[HSE] Σ99 (771)[1-10] symmetric tilt grain boundary in rock-salt MgO (remark: from thin grains and few k-points, so it can be tenths of an eV off; a lower structure may exist; may depend on the cell's size): calculated electronic band gap = 5.53 eV, highest occupied level relative to the bulk VBM = 0.51 eV, lowest unoccupied state energy referenced to the bulk conduction-band minimum = -0.50 eV
[HSE06 on r2SCAN geometries] germanium [Fd3̄m], ordered alloy with Se on 1 of 16 Ge sites, neutral Ge15Se cell of symmetry F-43m, in tension along [111], other stresses relaxed (remark: on a coarse k-mesh that may miss the band edges): band gap at the r2SCAN peak stress (highest occupied to lowest unoccupied level, zero if the solute adds carriers) = 0.00 eV